Calculated properties

At the LAK level, tin-site indium in ordered Sn0.25Si0.25Ge0.5 (No. 156) (25% In) shows a density of states N(E) averaged over approximately EF ± 0.4 eV of 0.126 states/eV per atom.